Compound	System	Method	Remark	Result
the gas-phase protolysis Ti(NH2)2Br2 + NH3 → Ti(NH2)3Br + HBr	-	PW6B95-D3(BJ)//ωB97X-D3(BJ)	the same calculation in ωB97M-V missed its lab check on activation energies; the saddle lies below the separated products	activation enthalpy ΔH‡ at 298 K for the singlet pathway from isolated reactants 55.4 kJ mol⁻¹
gas-phase ligand-exchange reaction WO₂(CH₃)Cl + Al(CH₃)₃ → WO₂(CH₃)₂ + Al(CH₃)₂Cl	-	ωB97M-V//ωB97X-D3(BJ)	not checked against measurements; the saddle lies below the separated products	activation enthalpy ΔH‡ at 298 K for the singlet pathway from isolated reactants -57.2 kJ mol⁻¹
the gas-phase abstraction Co(tmeda)Cl2 + OH → Co(CH3N(CH2)CH2CH2N(CH3)CH3)Cl2 + H2O	tmeda: tetramethylethylenediamine	ωB97M-V//ωB97X-D3(BJ)	this method missed its lab check on activation energies; spin-contaminated; a far lower saddle may exist	enthalpic barrier at 298 K from infinitely separated reactants along the triplet reaction path -30.3 kJ mol⁻¹
gas-phase ligand-exchange reaction AlH(CH₃)₂ + SiCl(CH₃)₃ → AlH(CH₃)Cl + Si(CH₃)₄	-	ωB97M-V//ωB97X-D3(BJ)	not checked against measurements	activation enthalpy ΔH‡ at 298 K for the singlet pathway from isolated reactants 81.6 kJ mol⁻¹
protonolysis reaction Mo(OH)₂Cl₃(g) + H₂O(g) → Mo(OH)₃Cl₂(g) + HCl(g)	-	CCSD(T)//ωB97X-D3(BJ)	the same calculation in ωB97M-V missed its lab check on activation energies; its basis overbinds saddles with such heavy atoms, so the barrier is probably too low	enthalpy of the doublet transition state relative to the separated reactants at 298 K 10.3 kJ mol⁻¹
gas-phase reaction MoO2(acac)2 + cyclo[NHSiH2NHSiH2] → MoO(cyclo[NSiH2NHSiH2])(acac)2(OH)	second reactant: a molecular model of a silazane ring of two Si; surface modeled: silicon nitride; acac: acetylacetonate	r2SCAN-D4//ωB97X-D3(BJ)	not checked against measurements; a structure keeps a stray imaginary mode	activation enthalpy ΔH‡ at 298 K for the singlet pathway from isolated reactants 103.2 kJ mol⁻¹
protolytic cleavage of a ligand from HfI₄ by HN(CH₃)₂ yielding Hf(N(CH₃)₂)I3 and HI in the gas phase	-	ωB97M-V//ωB97X-D3(BJ)	this method missed its lab check on activation energies	activation enthalpy ΔH‡ at 298 K for the singlet pathway from isolated reactants 46.4 kJ mol⁻¹
protolytic cleavage of a ligand from HfI₄ by CH₃C(O)OH yielding Hf(CH₃C(O)O)I3 and HI in the gas phase	-	r2SCAN-D4//ωB97X-D3(BJ)	the same calculation in ωB97M-V missed its lab check on activation energies	activation enthalpy ΔH‡ at 298 K for the singlet pathway from isolated reactants -9.2 kJ mol⁻¹
gas-phase protolysis MoHCp(CO)3 + N2H4 → Mo(NH2NH)Cp(CO)3 + H2	-	PBE0-D3(BJ)//ωB97X-D3(BJ)	the same calculation in ωB97M-V missed its lab check on activation energies; part of the path wasn't followed, so the barrier may be higher	activation enthalpy ΔH‡ at 298 K for the singlet pathway from isolated reactants 234.4 kJ mol⁻¹
protonolysis reaction Hf(OH)Cl₃(g) + H₂O(g) → Hf(OH)₂Cl₂(g) + HCl(g)	-	r2SCAN-D4//ωB97X-D3(BJ)	the same calculation in ωB97M-V missed its lab check on activation energies; the saddle lies below the separated products	activation enthalpy ΔH‡ at 298 K for the singlet pathway from isolated reactants 7.0 kJ mol⁻¹
the gas-phase reaction Hf(CH3O)(MeCp)2(CH3) + cyclo[CH2SiH2CH2SiH2] → Hf(CH2SiH2CH2SiH2(cyclo[CHCHCHCHC(CH3)]))(CH3O)(MeCp)(CH3)	second reactant: a molecular model of a carbosilane ring of two Si; surface modeled: a low-k organosilicate	ωB97M-V//ωB97X-D3(BJ)	not checked against measurements; another of the model's groups binds in the highest saddle, which may lie too low	activation enthalpy ΔH‡ at 298 K for the singlet pathway from isolated reactants 202.2 kJ mol⁻¹
SiH₂I₂ + SiHCl₃ → SiHI₂SiCl₃ + H₂ (silylation, gas phase)	-	PBE0-D3(BJ)//ωB97X-D3(BJ)	not checked against measurements	activation enthalpy ΔH‡ at 298 K for the singlet pathway from isolated reactants 240.5 kJ mol⁻¹